Computed values

| crystal | space group | case | method | remark | substitutional energy [eV] |
|---|---|---|---|---|---|
| La2Ag4ZnAl3 | C222 | Al-site Si (Si_Al) (4-fold site), 1 out of 9 | r2SCAN+D3(BJ)-ATM+SOC | doubtful: it includes the strain energy of another functional's geometry | -0.10 |
| KAgCdSe2 | P-1 | Cu substituting for Ag (site 2 of 2), 1 in 6 | DFT-PBEsol | - | -0.03 |